First-principles data

r2SCAN+rVV10 gives the D022 Pd3In(101) surface a surface energy of 1.9 J/m2.
r2SCAN+rVV10 gives the (10-12) surface of ThCu2P2 (P-3m1) a surface energy of 1.0 J/m2.
r2SCAN meta-GGA predicts that the (0001) surface of RbYCu2Sb2 (P-3m1) has a surface energy of 0.4 J/m2.
r2SCAN+rVV10 gives the (111) surface of ThNi (Cmcm) a surface energy of 1.4 J/m2.